DFT results

Task: estimate the PBEsol0 result for neutral V<sub>C</sub> (site 4 of 4) in M-carbon (C) (32-atom cell).
Answer: calculated energy gap between occupied and unoccupied states 2.205 eV, total spin moment m<sub>s</sub> of the cell 2 μB and largest on-site spin moment 0.442 μB

Task: estimate the HSE06 hybrid DFT result for K<sub>Li</sub> (6-fold site) in Li<sub>2</sub>CrCl<sub>4</sub> in C2/c, No. 15 (1 in 8) (remark: not the ground state).
Answer: calculated energy gap between occupied and unoccupied states 3.352 eV, total spin moment m<sub>s</sub> of the cell 16 μB and largest on-site spin moment 3.728 μB

Q: What does optPBE-vdW give for neutral V<sub>Hg</sub> (site 3 of 3) in Cd<sub>3</sub>Hg<sub>3</sub>S<sub>4</sub>Te<sub>2</sub> in P3m1, No. 156 (48-atom cell)?
A: The calculated energy gap between occupied and unoccupied states is 0.000 eV.

Task: estimate the DSH result for a neutral Li interstitial in Y6UO12 in R-3 (38-atom cell).
Answer: calculated energy gap between occupied and unoccupied states 3.735 eV, total spin moment m<sub>s</sub> of the cell 1 μB and largest on-site spin moment 0.552 μB

Q: What does r2SCAN meta-GGA give for neutral Te<sub>i</sub> in Sn<sub>3</sub>Ge<sub>5</sub>SeTe<sub>7</sub> in P1, No. 1 (32-atom cell)?
A: The calculated energy gap between occupied and unoccupied states is 0.000 eV.

Q: What does r2SCAN+D3(BJ) give for Pb substituting for In (site 4 of 8) in In4TeSe2S in Pm (1 in 16) (remark: doubtful: the moment doesn't fit the electron count, so bands are partly filled on this k-mesh)?
A: The calculated energy gap between occupied and unoccupied states is 0.000 eV.

Task: estimate the DFT-LDA result for a neutral Ge interstitial in Ge3Si4 in R-3m (42-atom cell).
Answer: calculated energy gap between occupied and unoccupied states 0.023 eV

Task: estimate the DFT-LDA result for neutral V<sub>Si</sub> (site 2 of 2) in a sheet of SiAs<sub>2</sub> (silicon diarsenide) (48-atom cell).
Answer: calculated energy gap between occupied and unoccupied states 0.431 eV

Task: estimate the DD-RSH-CAM result for Se<sub>Cl</sub> (4-fold site) in MgH<sub>2</sub>OCl<sub>2</sub> in Pnma, No. 62 (12.5% Se).
Answer: calculated energy gap between occupied and unoccupied states 0.000 eV

Q: What does HSE06 hybrid DFT give for neutral Ge<sub>Br</sub> (5-fold site) in Ba<sub>4</sub>GeBr<sub>4</sub> in C2/m, No. 12 (27-atom cell) (remark: doubtful: the moment doesn't fit the electron count, so bands are partly filled on this k-mesh)?
A: The calculated energy gap between occupied and unoccupied states is 0.000 eV, the total spin moment m<sub>s</sub> of the cell is 2 μB and the largest on-site spin moment is 0.996 μB.

Task: estimate the HSE06 hybrid DFT result for neutral v<sub>Na</sub> (site 1 of 2) in Na<sub>2</sub>NiVF<sub>7</sub> in Imma, No. 74 (44-atom cell) (remark: not the ground state).
Answer: calculated energy gap between occupied and unoccupied states 0.275 eV, total spin moment m<sub>s</sub> of the cell 15 μB and largest on-site spin moment 1.793 μB

Q: What does vdW-DF2 give for a sheet of HfZrS2Te2?
A: The calculated energy gap between occupied and unoccupied states is 0.000 eV.

Q: What does r2SCAN meta-GGA give for I substituting for Cl in Cs2SnCl4Br2 in I4/mmm (1 in 16)?
A: The calculated energy gap between occupied and unoccupied states is 2.084 eV.

Task: estimate the AM05 result for C<sub>N</sub> (next to 2 In and 4 Sc) in Sc<sub>3</sub>InN<sub>4</sub> in I4/mmm, No. 139 (25% C).
Answer: calculated energy gap between occupied and unoccupied states 0.000 eV

Task: estimate the r2SCAN+rVV10 result for As<sub>Se</sub> (site 2 of 3) in Pb<sub>3</sub>SnSSe<sub>3</sub> in Pmm2, No. 25 (1 in 12).
Answer: calculated energy gap between occupied and unoccupied states 0.000 eV

Q: What does HSE06 hybrid DFT give for neutral V<sub>O</sub> (site 1 of 3) in Sr<sub>2</sub>CuP<sub>2</sub>O<sub>8</sub> in C2/m, No. 12 (26-atom cell) (remark: not the ground state)?
A: The calculated energy gap between occupied and unoccupied states is 2.353 eV, the total spin moment m<sub>s</sub> of the cell is 2 μB and the largest on-site spin moment is 0.748 μB.

Q: What does HSE06 hybrid DFT give for neutral Si<sub>i</sub> in Si<sub>5</sub>C<sub>3</sub> in I-42m, No. 121 (32-atom cell)?
A: The calculated energy gap between occupied and unoccupied states is 0.000 eV.

Task: estimate the r2SCAN meta-GGA result for neutral V<sub>Ge</sub> (4-fold site) in HfGe<sub>4</sub>SiN<sub>8</sub> in R3m, No. 160 (28-atom cell).
Answer: calculated energy gap between occupied and unoccupied states 0.000 eV

Task: estimate the PBE0 result for Cl<sub>O</sub> (site 3 of 5) in Pb<sub>2</sub>ScTaO<sub>6</sub> (lead scandium tantalate) in Pmm2, No. 25 (16.7% Cl) (remark: doubtful: the moment doesn't fit the electron count, so bands are partly filled on this k-mesh).
Answer: calculated energy gap between occupied and unoccupied states 0.000 eV, total spin moment m<sub>s</sub> of the cell 0.750 μB and largest on-site spin moment 0.140 μB

Q: What does HSE06 hybrid DFT give for neutral Sn<sub>Ge</sub> (next to 1 Ge and 3 Sn) in Sn<sub>7</sub>Ge<sub>5</sub>Si<sub>4</sub> in P1, No. 1 (32-atom cell)?
A: The calculated energy gap between occupied and unoccupied states is 0.090 eV.

Task: estimate the r2SCAN+rVV10 result for Fe<sub>W</sub> in hexagonal tungsten disilicide (1 in 9).
Answer: calculated energy gap between occupied and unoccupied states 0.000 eV

Task: estimate the r2SCAN+rVV10 result for Fe<sub>Al</sub> in AgAlTe<sub>2</sub> (silver aluminum telluride) in I-42d, No. 122 (25% Fe).
Answer: calculated energy gap between occupied and unoccupied states 0.266 eV

Q: What does HSE06 hybrid DFT give for neutral Ba<sub>i</sub> in BaFeO<sub>6</sub>I in P312, No. 149 (27-atom cell) (remark: not the ground state)?
A: The calculated energy gap between occupied and unoccupied states is 0.887 eV, the total spin moment m<sub>s</sub> of the cell is 13 μB and the largest on-site spin moment is 4.141 μB.

Q: What does HSE06+D3(BJ) give for As<sub>Se</sub> in Sb<sub>2</sub>Se<sub>2</sub>Te in R-3m, No. 166 (1 in 14)?
A: The calculated energy gap between occupied and unoccupied states is 0.000 eV.